Simulation summary

DD-PBE0 on HSE06 geometries run on α-alumina (space group R3̄c, No. 167), complex formed by N substituting for O and an Al vacancy defect, charge -3, spin 1/2, about C1 symmetry, nucleus: Al with 1 N at 1.82 Å and 5 O at 1.89 to 2.01 Å, 1.82 Å from the atom with the most spin finished: quadrupole coupling eQVzz/h of ²⁷Al = -10.7 MHz, net spin on the atom (in its Voronoi cell) = 0.004 electrons
PBEsol on HSE06 geometries run on wurtzite aluminum nitride, As substituting for N, charge +2, spin 1, about Cs symmetry, nucleus: Al with 3 N at 1.83 to 1.85 Å and 1 As at 2.37 Å, 2.37 Å from the atom with the most spin, mean of 2 alike finished: quadrupole coupling eQVzz/h of ²⁷Al = 15.7 MHz, net spin on the atom (in its Voronoi cell) = 0.070 electrons